Computed values

When cubic Rh₃Ti₅ (Im3̄m) is calculated with r²SCAN, the optical reflectivity R at 450 nm is 44 %, the optical reflectivity R at 550 nm is 61 %, the optical reflectivity R at 633 nm is 69 % and the optical reflectivity R at 650 nm is 69 %.

We ran r²SCAN on orthorhombic ZnAu₆Pd₅ (Cmmm) and found that its elastic constant C44 is 59.7 GPa, its elastic constant C55 is 56.1 GPa and its elastic constant C66 is 38.8 GPa.

When monoclinic Zn₂MoO₇Se (P2₁) is calculated with r²SCAN, the O 2p PDOS per atom integrated over occupied states is 4.9 and the O 2p-band center vs. VBM (occupied states) is -2.35 eV.

When tetragonal Sc₈BiS₄ (I4/m) is calculated with r²SCAN, the K_0 is 81 GPa.

We ran r²SCAN on monoclinic CoEr₂Ge₂ (C2/m) and found that its resistivity–mean free path product along the worst axis is 41.5 ×10⁻¹⁶ Ω m².

When Ba6Co2ON6 (R-3) is calculated with r²SCAN, the density of electronic states at ε_F is 0.30 per eV per atom.

We ran HSE06 on rhombohedral TlNa₂SbBr₆ (R3) and found that its calculated band gap is 3.23 eV.

We ran r²SCAN+rVV10 on Rb2CdSnSe4 (I-42m) and found that its m*_DOS (electrons) is 0.33 m_0, its conduction band effective density of states N_c at 300 K is 4.7e+18 cm^-3, its spacing of the two lowest CBs is 1.55 eV, its hole effective mass m_p* is 1.2 m_0, its hole DOS effective mass is 2.8 m_0 and its N_v at 300 K is 1.1e+20 cm^-3.

When monoclinic C₄H₆BCrF₅N₂ (C2/c) is calculated with r²SCAN+rVV10, the mean atomic spin moment of chromium including its induced spin density is 4 μB.

When orthorhombic MgRbCs₂H₅ (Immm) is calculated with r²SCAN+SOC, the valence-band spin-splitting energy is 0.00 meV, the α (VB spin splitting) is 0.00 eV Å, the conduction band spin-splitting energy is 0.00 meV and the conduction band spin splitting parameter α_c is 0.00 eV Å.

We ran r²SCAN+U on monoclinic BaCo₂(PO₄)₂·H₂O (C2) and found that its m*_DOS (electrons) is 30 m_0, its conduction band effective density of states N_c at 300 K is 4.2e+21 cm^-3, its ΔE to next CB (same spin) is 0.04 eV, its hole effective mass m_p* is 26 m_0, its hole DOS effective mass is 19 m_0 and its N_v at 300 K is 2.1e+21 cm^-3.

When orthorhombic TlBrO₄ (Pnma) is calculated with r²SCAN, the O 2p PDOS per atom integrated over occupied states is 4.7 and the O 2p-band center vs. VBM (occupied states) is -2.44 eV.